First-principles data

| formula | system | functional | remark | mean static dielectric constant at fixed strain | smallest principal component of the clamped static dielectric tensor | middle principal static relative permittivity at fixed strain | highest principal component of the static clamped-strain permittivity |
|---|---|---|---|---|---|---|---|
| t-phase ZrO2 (P42/nmc) with 18.8% Lu (cation-site basis) and 4.69% compensating O vacancies (O-site basis) | no applied stress, one SQS realization with cell contents Zr26Lu6O61 | LDA | the same calculation in r2SCAN+rVV10 missed its lab check; nearer to cubic than to tetragonal | 29.5 | 27.3 | 29.2 | 31.9 |